DFT-PBEsol predicts that ScInO3 (space group No. 155) (+1.6% uniaxial strain along [11-20], other dimensions held) has a strain-induced change in total energy of 2.532 meV/atom and a σ_uniaxial (tensile > 0) of 4.577 GPa.
GFN1-xTB (tight binding) predicts that GaAl4PAs4 (space group R3m) (+2% biaxial strain in the (0001) plane) has a strain-induced change in total energy of 6.961 meV/atom and a direction-averaged in-plane stress σip (positive for tension) of 2.457 GPa.